Computed values

[r2SCAN] Sc3Ta2WC6 (space group C2/m): absorption cross section per unit volume of a small sphere in water from 400 to 700 nm = 15 μm²/μm³, absorption cross section per unit volume of a small sphere in water from 700 to 1350 nm = 7.1 μm²/μm³